Simulation summary

Formula & Space group & Theory & Remark & ΔE_mix vs. P3m1 MgZnTe2 and P3m1 MgZnSe2 [meV atom⁻¹] \\
\hline
Mg3Se4Te2Zn3 & #8 & revPBE & doubtful: it includes the strain energy of another functional's geometry & 9.077 \\